With r2SCAN+rVV10, we obtain for KAg₃Cl₄ [I4̄2m] a ⟨q_Bader⟩(K) of 0.85 e, a ⟨q_Bader⟩(Ag) of 0.57 e and a ⟨q_Bader⟩(Cl) of -0.64 e.